Simulation summary

[DFT-r2SCAN] Y2Pt3AlSi4 [P-4m2]: density of states at the Fermi energy including spin-orbit interaction = 0.26 per eV per atom, cohesive energy per atom with spin-orbit coupling (SOC) = 5.64 eV/atom
[DFT-r2SCAN] CrOSe [C2/m]: principal component of the electric field gradient at the chromium site = 1.70 ×10²¹ V/m², EFG asymmetry (Cr) = 0.77, modulus of the chromium nuclear quadrupole coupling e²Qq/h = 6.16 MHz, highest-frequency Cr NQR line = 3.37 MHz, principal component of the electric field gradient at the oxygen site = 1.82 ×10²¹ V/m², EFG asymmetry (O) = 0.99